[r²SCAN] AuAsTe4(010) surface (space group C2/m, monoclinic), film thickness 8.4 Å: surface energy = 0.33 J/m²
[HSE] ScZrGe(001) surface (space group P4/nmm, tetragonal), film thickness 22.5 Å: theoretical band gap = 0.00 eV
[r²SCAN] Ti4Fe4CoIr3In4 (space group P-43m, cubic) (remark: doubtful): net moment = 0.47 μB per atom
[optB88-vdW] Ag5Cu4 (space group P31m, trigonal), Cd on the Ag site (Cd_Ag) (next to 8 Ag and 4 Cu), doped with 6.67% cadmium (remark: doubtful): density of states within about 0.4 eV of the Fermi level = 0.315 states/eV per atom
[HSE] CsClF2(100) surface (space group C2/m, monoclinic), film thickness 12.5 Å: electron affinity = 2.08 eV
[HSE] HfZr2SiC4 (space group P3m1): theoretical band gap = 1.42 eV
[GGA-PBEsol] LaFeAl4(001) surface (space group Pmma, orthorhombic), film thickness 6.9 Å: work function = 3.19 eV
[HSEsol] Y3PdAg2(110) surface (space group P4/mmm, tetragonal), film thickness 7.5 Å (remark: doubtful: it includes the strain energy of another functional's geometry): surface energy = 1.14 J/m²
[r²SCAN] La2Co4Ge3P (space group P4mm, tetragonal), K on the La site (K_La) (next to 8 Co, 6 Ge, 4 La and 4 P), substituted fraction x = 1/6 (remark: doubtful): density of states within about 0.4 eV of the Fermi level = 0.598 states/eV per atom, spin polarisation near the Fermi level = 8.76 %, net spin moment of the cell = 6.511 μB, largest spin moment on one atom = 1.029 μB
[HSE] Rh4PtGa5 (space group P4/mmm, tetragonal): theoretical band gap = 0.00 eV
[HSE] Hf5Ru4In (space group P4/mmm), (110) surface, 9.0 Å film (remark: doubtful: it includes the strain energy of another functional's geometry): surface energy = 2.20 J/m²
[HSE] Mg2Ir3Zn6, (100)-oriented film, ~9 Å thick, indexed on the ordered crystal's axes: theoretical band gap = 0.00 eV
[r²SCAN] cubic Laves phase UIr2, La on the U site (La_U), substituted fraction x = 1/8 (remark: doubtful: it includes the strain energy of another functional's geometry): substitution energy = -0.06 eV
[r²SCAN] Ni6Ag2Co3CuSn4 (space group Cm, monoclinic) (remark: doubtful): volume = 13.8 Å³ per atom
[MACE-MPA-0 (machine-learned potential)] La3PdGa3Ge2(10-10) surface (space group P-62m, hexagonal), film thickness 6.3 Å: surface energy = 0.85 J/m²
[LDA] CaP4(010) surface (space group P21/c, monoclinic), film thickness 10.3 Å: electron affinity = 3.84 eV